DFT results

| Crystal | System | Theory | Remark | min. d(Cl–Al), adsorbate Cl to surface Al [Å] | Largest change in chlorine-hydrogen bond length on adsorption [Å] |
|---|---|---|---|---|---|
| adsorbed HCl on a bare α-Al2O3 (1-102) surface | undissociated, 0.82 molecules/nm² | r2SCAN+rVV10 | at best metastable, as a reacted form is lower in r2SCAN+rVV10 | 2.55 | 0.010 |